fcc Pt(100) on top of tetragonal CdSiAs2(110)
functional: r2SCAN+rVV10
remark: this method failed a lab check: work of separation
work of separation per unit area: 3.46 J m-2

hexagonal TaB2(0001) on top of orthorhombic BiVO4(010)
functional: r2SCAN+rVV10
remark: this method failed a lab check: work of separation
work of separation per unit area: 2.71 J m-2